Simulation summary

Within r2SCAN with HSE06 band edges, Zr on La's site in BaLa2Sc2O7 in P42/mnm (in the growth that favours it most) is found to have a formation energy (E_F = E_g/2) of -0.26 eV.